According to r2SCAN+rVV10, Sr2ZnAs2 (P-6m2) has an absorption of a small sphere in water (400 to 700 nm) of 10 μm²/μm³ and an absorption of a small sphere in water (700 to 1350 nm) of 3.2 μm²/μm³.
According to r²SCAN, Ni2BaSi2 (I4/mmm) has an absorption of a small sphere in water (400 to 700 nm) of 29 μm²/μm³ and an absorption of a small sphere in water (700 to 1350 nm) of 6.8 μm²/μm³.
At the r²SCAN level, Fe4Ni3 (P6/mmm) shows an absorption of a small sphere in water (400 to 700 nm) of 13 μm²/μm³ and an absorption of a small sphere in water (700 to 1350 nm) of 4.5 μm²/μm³.
According to r2SCAN+rVV10, Au3La2As3 (P63/mcm) has an absorption of a small sphere in water (400 to 700 nm) of 14 μm²/μm³ and an absorption of a small sphere in water (700 to 1350 nm) of 2.7 μm²/μm³.
At the r²SCAN level, AlCo2La (P63/mmc) shows an absorption of a small sphere in water (400 to 700 nm) of 20 μm²/μm³ and an absorption of a small sphere in water (700 to 1350 nm) of 4.8 μm²/μm³.
According to r²SCAN, MgCu3 (P63/mmc) has an absorption of a small sphere in water (400 to 700 nm) of 24 μm²/μm³ and an absorption of a small sphere in water (700 to 1350 nm) of 1.4 μm²/μm³.
At the r²SCAN level, CuPtNb (P-6m2) shows an absorption of a small sphere in water (400 to 700 nm) of 10 μm²/μm³ and an absorption of a small sphere in water (700 to 1350 nm) of 5.3 μm²/μm³.
At the r²SCAN level, ZnRhLa2 (P21/m) shows an absorption of a small sphere in water (400 to 700 nm) of 17 μm²/μm³ and an absorption of a small sphere in water (700 to 1350 nm) of 5.8 μm²/μm³.